Computed values

Task: estimate the r2SCAN result for an O atom (bonded to 3 In and 1 Zn; to 2 In and 2 Zn without the defect; 2.97 Å from the defect) at an O vacancy (charge 0; the missing O was bonded to 1 In, 1 Ga and 2 Zn; nearest metals Ga at 1.7 Å, Zn at 1.7 Å, In at 1.8 Å, Zn at 2.3 Å and In at 3.4 Å) in amorphous InGaZnO_x (In/Ga/Zn molar ratio 1/1/2) (remark: not checked against measurements; a learned potential made the glass; with the core hole its sign may differ).
Answer: initial-state O 1s core-level shift (CLS) from the mean O binding energy in the defect-free film -0.43 eV and ΔEB(O 1s, initial state) with respect to the same site in the defect-free cell 0.22 eV

Q: What does r2SCAN give for an O atom (bonded to 3 In; 3.81 Å from the defect) at interstitial H (charge +1; as a hydroxyl; nearest metals In at 2.7 Å, In at 2.8 Å, In at 3.1 Å, In at 3.2 Å and In at 3.2 Å) in In₂O₃ with an amorphous structure (remark: not checked against measurements; a learned potential made the glass; includes a lasting rearrangement of the glass; without the cell's charged background, about 0.2 eV higher per unit of positive charge; with the core hole its sign may differ)?
A: The initial-state O 1s core-level shift (CLS) from the mean O binding energy in the defect-free film is 0.27 eV and the ΔEB(O 1s, initial state) with respect to the same site in the defect-free cell is 0.04 eV.

Q: What does r2SCAN give for an O atom (bonded to 1 Ga and 3 Zn; 2.83 Å from the defect) at interstitial H (charge -1; as H on metal; nearest metals Ga at 1.6 Å, Ga at 2.3 Å, Zn at 2.6 Å, Zn at 3.1 Å and Zn at 3.3 Å) in amorphous InGaZnO_x (In/Ga/Zn molar ratio 1/3/6) (remark: not checked against measurements; a learned potential made the glass; usually not the lowest form at this charge; without the cell's charged background, about 0.2 eV higher per unit of positive charge; with the core hole its sign may differ)?
A: The initial-state O 1s core-level shift (CLS) from the mean O binding energy in the defect-free film is -0.22 eV and the ΔEB(O 1s, initial state) with respect to the same site in the defect-free cell is -0.14 eV.

Task: estimate the r2SCAN result for an O atom (bonded to 1 Ga and 2 Zn; 2.98 Å from the defect) at an O vacancy holding two H (charge +2; as one H on metal and a hydroxyl; the missing O was bonded to 2 Ga and 1 Zn; nearest metals Ga at 1.8 Å, Ga at 1.9 Å, Zn at 2.3 Å, Zn at 2.7 Å and Zn at 3.6 Å) in amorphous oxide of Ga and Zn in the atomic ratio 1:2 (remark: not checked against measurements; a learned potential made the glass; without the cell's charged background, about 0.2 eV higher per unit of positive charge; with the core hole its sign may differ).
Answer: initial-state O 1s core-level shift (CLS) from the mean O binding energy in the defect-free film 0.45 eV and ΔEB(O 1s, initial state) with respect to the same site in the defect-free cell 0.52 eV